Computed values

crystal & system & method & remark & formation energy w.r.t. CH4(g) + NH3(g) + H2(g) [eV] \\
\hline
iPr-amd adsorbed on Si-terminated NiSi2(111) & iPr-amd: N,N'-diisopropylacetamidinate & optB88-vdW//rev-vdW-DF2 & the same calculation in rev-vdW-DF2 missed its lab check & 5.15 \\